Computed values

According to SevenNet-0 (machine-learned potential), TiMo2SiC4 (P3m1) (remark: doubtful: it relaxed to a cell whose proportions differ from the given one's by over 8%; without LO-TO splitting) has an ω_max(Γ) of 740 cm-1. At the PBEsol level, Sr2Ag (Pnnm) (remark: without LO-TO splitting) shows an ω_max(Γ) of 128 cm-1.